We ran r²SCAN+rVV10 on Rb2SnO2 (space group P212121) and found that its formation enthalpy is -1.57 eV atom⁻¹.
We ran r²SCAN on TlSe-type thallium indium diselenide and found that its formation enthalpy is -0.68 eV atom⁻¹.
We ran r²SCAN on TlRb2IBr2 (space group No. 164) and found that its formation enthalpy is -1.53 eV atom⁻¹.
We ran r²SCAN+rVV10 on ScCuCs2I6 (space group No. 225) and found that its formation enthalpy is -1.30 eV atom⁻¹.